Simulation summary

Formula & Symmetry & Case & Functional & Remark & Work function [eV] \\
\hline
Fe3 Mn2 Ni2 Pd3 (110) surface & P4mm & 3.8 Å thick film & PBEsol & not the ground state & 4.68 \\
Mo1 Si1 Ti1 (10$\bar{1}$0) surface & P$\bar{6}$2m & 17.8 Å thick film & HSE06 & - & 4.31 \\